{"compound": "amorphous 4:1:1 indium-gallium-zinc oxide", "system": "O atom (bonded to 3 In and 1 Ga at 1.87 to 2.41 Å), defect-free quenched configuration #3", "method": "r2SCAN", "remark": "such values missed their lab check; a learned potential made the glass", "nuclear quadrupole coupling constant C_Q of ¹⁷O [MHz]": 3.50, "η (EFG)": 0.45}
{"compound": "Al5Mo", "space_group": "R-3c", "system": "interstitial C", "method": "PBEsol", "remark": "not checked against measurements", "formation energy relative to the most stable C site in the extreme Al-rich limit, where a native defect has zero formation energy [eV]": 0.20, "formation energy relative to the most stable C site in the extreme Mo-rich limit, where a native defect has zero formation energy [eV]": 0.00, "relative formation energy of C (most stable site = 0) at chemical potentials midway between the two limits [eV]": 0.00}
{"compound": "3C-SiC (F-43m) with Sb on 1.56% of the Si sites (7.6×10²⁰ cm⁻³)", "system": "periodic array of neutral dopants, at the undoped r2SCAN lattice, no spin-orbit coupling", "method": "HSE06 on r2SCAN geometries", "remark": "not checked against measurements", "penetration of the Fermi level into the rigid conduction band of the undoped host filled with as many electrons [eV]": 0.431, "DOS(E_F) of the pristine host under equivalent rigid-band electron doping [per eV per cm³]": 2.8e+21}
{"compound": "rearranged form of amorphous Si3N4 with NH2 and NH", "system": "one impact of a neutral 25 eV Ar atom, incident along the normal, aimed at a point 0.1 Å from the middle of the widest gap between the top atoms, on a line that passes 1.87 Å from H 2.1 Å below the top and 0.54 Å from N 3.1 Å below the top, slab at 0 K, depths below the host's highest atom, negative above it", "method": "r2SCAN molecular dynamics", "remark": "the total energy wasn't well conserved; one trajectory, not a mean; a learned potential made the glass", "projectile kinetic energy at 1.2 fs [eV]": 25.04, "projectile kinetic energy at 7.1 fs [eV]": 25.00, "projectile kinetic energy at 13 fs [eV]": 24.32, "projectile kinetic energy at 19.2 fs [eV]": 20.23, "projectile kinetic energy at 24.8 fs [eV]": 11.82, "projectile kinetic energy at 27.8 fs [eV]": 8.10}
{"compound": "S + Ca system (two neutral atoms in free space)", "system": "lowest-energy electronic state found", "method": "scalar-relativistic r2SCAN", "energy spacing of the two most stable electronic configurations identified at an interatomic distance of 1.5 Å [eV]": 0.19, "energy spacing of the two most stable electronic configurations identified at an interatomic distance of 1.6 Å [eV]": 0.86}
{"compound": "Al3Hf", "space_group": "I4/mmm", "system": "Hf on Al's site paired with interstitial Al, lowest such form found, D022 structure", "method": "r2SCAN", "relaxation volume in a 108-site supercell [Å^3]": 24.6}
{"compound": "GeO2 (amorphous)", "system": "reaction Ge-O + H2O → Ge-OH + H-O of one molecule with one Ge-O bond, single typical site: bond length 1.76 Å, Ge under attack with 4 O neighbors, departing O with 2 Ge neighbors and a bond angle of 126°", "method": "PBE0-D3(BJ) on r2SCAN+rVV10 geometries", "remark": "a learned potential made the glass", "theoretical HOMO–LUMO gap at Γ of the initial molecule-free cell [eV]": 6.01, "theoretical cell bandgap at the Γ point with the molecule adjacent, prior to reaction [eV]": 5.65, "theoretical product-state energy gap of the cell at the Gamma point [eV]": 5.66}
{"compound": "the aqueous cleavage of the Si-C bond of Si(CH3)2(OH)-CH3 (a cluster model of a low-k organosilicate) by HF", "system": "3 further explicit waters, etchant at 1 mol/L, dissociative path", "method": "LC-ωPBE-D3(BJ)/SMD//B3LYP-D4", "remark": "this method missed its lab check; the change with temperature is unreliable", "log₁₀(k_TST/s⁻¹) per bond (80 °C, [etchant] = 1 M)": -11.6}
{"compound": "hydrogen-passivated Si(100)-2×1 surface with a single H on every dimer atom", "system": "F atom (in F4S, which has no bond to the surface; bonded to S; F-S 1.68 Å; one of 2 alike) of reacted SF6 (split into F4S (with no bond to the surface) and 2 × F (on Si)), θ = 0.85 nm⁻²", "method": "r2SCAN ΔSCF on r2SCAN+rVV10 geometries", "remark": "not checked against measurements; other products may be lower; less sure, as electrons probably drifted into a level that the hole pulls down", "F 1s XPS chemical shift referenced to the F atom bonded to S in the free SF6 molecule [eV]": -4.35, "final-state contribution to the F 1s core-level shift relative to F bonded to S in gas-phase SF6 [eV]": -2.44}
{"compound": "amorphous InGaZnO4", "system": "O atom (bonded to 1 Ga and 2 Zn; to 1 In, 1 Ga and 2 Zn without the defect; 3.49 Å from the defect) at interstitial H (charge -1; as H on metal; nearest metals Zn at 1.7 Å, Ga at 1.7 Å, Ga at 3.1 Å, In at 3.4 Å and In at 3.4 Å)", "method": "r2SCAN", "remark": "not checked against measurements; a learned potential made the glass; usually not the lowest form at this charge; includes a lasting rearrangement of the glass; without the cell's charged background, about 0.2 eV higher per unit of positive charge; with the core hole its sign may differ", "initial-state O 1s core-level binding energy shift relative to the O average in the defect-free film [eV]": 0.37, "initial-state O 1s core-level binding energy shift relative to the same atom in the defect-free structure [eV]": -0.14}
{"compound": "bare Cu(111) surface", "system": "reaction Hf(NMe2)4 → Hf(NMe2)3* + NMe2* (Hf(NMe2)4 = tetrakis(dimethylamido)hafnium) at a full inhibitor layer of acetic acid (bound by AcOH → C2H3O2* + ½ H2; 6.7 per nm²), less one molecule per cell,, supercell area 1.48 nm², p_gas = 10 Pa", "method": "transition-state theory on rev-vdW-DF2//r2SCAN+rVV10", "remark": "not checked against measurements; the inhibitors move aside, over an unknown barrier; with estimated vibrations", "common logarithm of the forward reaction rate coefficient (per second, from the adsorbed state) at 250 °C": 1.5}
{"compound": "gas-phase dissociative ionization e⁻ + IrCp(PMe3) → Ir(PMe3)⁺ + Cp + 2 e⁻", "method": "B2GP-PLYP-D3(BJ)//ωB97X-D3(BJ)", "remark": "not checked against measurements", "thermochemical threshold at 0 K [eV]": 9.98}
{"compound": "bare C54-TiSi2(001)", "system": "reaction SiMe3(NMe2) → C5H14NSi* + H* (by C-H scission; SiMe3(NMe2) = (dimethylamino)trimethylsilane), 1.57 nm² cell, gas at 10 Pa", "method": "transition-state theory on rev-vdW-DF2//r2SCAN+rVV10", "remark": "this method missed its lab check on sticking probabilities; includes a rearrangement of the surface; the slab has a lower form", "activation energy of the reaction from the adsorbed state, from the local Arrhenius slope at 250 °C [eV]": 0.62, "common logarithm of the forward reaction rate coefficient (per second, from the adsorbed state) at 250 °C": 6.6}
{"compound": "indium gallium oxide (amorphous, 3 In per 1 Ga)", "system": "O atom (of a hydroxyl; neighbours In at 2.18 Å (which has 6 O), In at 2.21 Å (5 O), In at 2.24 Å (6 O); H at 0.988 Å; 0.99 Å from the defect) at interstitial H (charge +1; as a hydroxyl; nearest metals In at 2.5 Å, In at 2.6 Å, In at 2.8 Å, In at 2.9 Å and In at 2.9 Å)", "method": "r2SCAN with a full core hole", "remark": "such values missed their lab check; a learned potential made the glass", "chemical shift of the O K absorption edge onset vs. the same atom with the defect absent [eV]": 2.12, "centre-of-gravity shift of the O K-edge absorption spectrum with respect to the same atom in the defect-free cell [eV]": 1.17}
{"compound": "SiCl4 on fluorinated α-Al2O3(1-102) with a terminal F coverage of 8.2 nm⁻² and a bridging F coverage of 8.2 nm⁻²", "system": "molecular adsorption, coverage 0.82 nm⁻²", "method": "HSE06-D3//r2SCAN+rVV10", "remark": "not checked against measurements; the surface is metastable, as it has a lower form; at best metastable, as a reacted form is lower in r2SCAN+rVV10", "adsorption energy (negative if bound) [eV]": -1.42}
{"compound": "amorphous 2:1:2 indium-gallium-zinc oxide", "system": "In atom (bonded to 5 O; 3.25 Å from the defect) at interstitial H (charge -1; as a hydroxyl; nearest metals Zn at 2.3 Å, Zn at 2.4 Å, In at 2.5 Å, In at 2.7 Å and In at 3.3 Å)", "method": "r2SCAN", "remark": "not checked against measurements; a learned potential made the glass; metals trap two of the electrons, and in HSE06 such forms are almost never as stable as charge +1; includes a lasting rearrangement of the glass; without the cell's charged background, about 0.2 eV higher per unit of positive charge; with the core hole its sign may differ", "initial-state In 1s core-level binding energy shift relative to the In average in the defect-free film [eV]": -0.23, "initial-state In 1s core-level binding energy shift relative to the same atom in the defect-free structure [eV]": -0.50}
{"compound": "CoSi2 (cobalt silicide)", "space_group": "Fm-3m, no. 225", "system": "Ni-on-Co substitution", "method": "r2SCAN", "remark": "not checked against measurements", "Ni impurity formation energy, referenced to bulk Ni and bulk Co [eV]": -0.25}
{"compound": "elementary step AlH(CH3)2* + RhF6* → AlH(CH3)2F* + RhF5* on Al/Rh-terminated RhAl(110)", "method": "r2SCAN+rVV10//rev-vdW-DF2", "remark": "this method puts whole depositions too far uphill; a bond is so stretched that an adsorbate may be little more than its pieces; a pose with a barely broken bond is lower", "reaction energy at infinite separation of the adsorbed species [eV]": -4.00}
{"compound": "amorphous 5:1:3 indium-gallium-zinc oxide", "system": "O atom (bonded to 2 In and 1 Ga at 1.80 to 2.19 Å), defect-free quenched configuration #1", "method": "LAK on r2SCAN geometries", "remark": "such values missed their lab check; a learned potential made the glass", "nuclear quadrupole coupling constant C_Q of ¹⁷O [MHz]": 3.86}
{"compound": "wurtzite-structure AlN with 33.3% of its cation sites occupied by In", "system": "stress-free, Al32In16N48 SQS supercell, one configuration", "method": "r2SCAN+rVV10", "average Bader charge per Al atom [e]": 2.49, "average Bader charge per In atom [e]": 1.55, "average Bader charge per N atom [e]": -2.18}
{"compound": "clean NiO(100) slab", "system": "etch step *Ni + *OH + HCl(g) → *Ni-Cl + H2O(g) (HCl turning OH into H2O; once the site has reacted with 1 HCl), surface unit cell of 1.38 nm²", "method": "ωB97M-V//r2SCAN+rVV10", "remark": "not checked against measurements; a barrierless path may exist; no Hubbard U", "activation barrier relative to the adsorbed state [eV]": 0.93, "apparent activation barrier relative to the separated reactants [eV]": 0.37, "reverse barrier from the adsorbed products [eV]": 0.08}
{"compound": "an isolated pair of neutral He and Ti atoms", "system": "lowest electronic state found, relative to the separate atoms", "method": "scalar-relativistic PBE0", "remark": "not checked against measurements", "interaction potential at an internuclear distance of 2 Å [eV]": 0.276, "interaction potential at an internuclear distance of 2.2 Å [eV]": 0.217, "interaction potential at an internuclear distance of 2.4 Å [eV]": 0.187}
{"compound": "Ca-doped tetragonal (P42/nmc) Hf0.5Zr0.5O2 with Ca on 6.25% of cation sites and compensating vacancies on 3.12% of O sites", "system": "0% biaxial strain relative to the polar phase's (111) plane, lowest-energy orientation for this phase, one Hf15Zr15Ca2O62 SQS cell", "method": "r2SCAN+rVV10", "remark": "the tetragonal cell is distorted, and is tetragonal only on average", "average Bader charge per Ca atom [e]": 1.60, "average Bader charge per Hf atom [e]": 2.73, "average Bader charge per Zr atom [e]": 2.69, "average Bader charge per O atom [e]": -1.36}
{"compound": "amorphous hydrogenated silicon carbonitride (a-SiCN:H) containing 39 at.% hydrogen (Si36N22C28H54 model)", "system": "reaction Si-N + HBr → Si-Br + H-N of one molecule with one Si-N bond, at one 1.79 Å bond selected for low product energy, attacked Si coordinated by 4 N, leaving N by 3 Si, Si–N–Si angles of 112° and 127° to the breaking bond", "method": "transition-state theory on r2SCAN+rVV10", "remark": "not checked against measurements; the glass is a bond-switching model; no tunnelling or back reaction", "pre-exponential factor including the ZPE term at 900 °C (log10 of the value in s⁻¹)": 11.7}